First-principles data

r²SCAN+rVV10 run on CrSeBr [Pmmn] finished: energy of formation = -0.94 eV/atom
HSE06+D3 run on CuSi₂P₃ [Cmc2₁] finished: energy of formation = -0.25 eV/atom
r²SCAN+rVV10 run on BiSb [R-3m] finished: energy of formation = 0.01 eV/atom
vdW-DF-cx run on thallium(I) hydroxide [Pnma] finished: energy of formation = -0.81 eV/atom; vs lab value: TlOH (phase not stated): formation enthalpy -240.4 kJ/mol, or -0.8305 eV/atom (298.15 K)
r2SCAN run on LiPt₂Cd₅ [R3̄m] finished: energy of formation = -0.34 eV/atom
r2SCAN run on Nb2Be2Ge [P4/mbm] finished: energy of formation = -0.26 eV/atom
r2SCAN run on Hf2InC MAX phase [P63/mmc] finished: energy of formation = -0.82 eV/atom
r2SCAN run on Li₂PbGeS₄ [Cmmm] finished: energy of formation = -0.73 eV/atom
r2SCAN run on Sr₂PtTiO₆ [I4/m] finished: energy of formation = -2.59 eV/atom
r2SCAN run on RbF₂ [I4/mmm] finished: energy of formation = -2.00 eV/atom
r²SCAN+rVV10 run on germanium dioxide [R3] finished: energy of formation = -1.73 eV/atom; vs lab value: GeO2 (hexagonal, P3121): formation enthalpy -1.904 eV/atom (298 K)
r2SCAN run on YbAlSi [Cmcm] finished: energy of formation = -0.54 eV/atom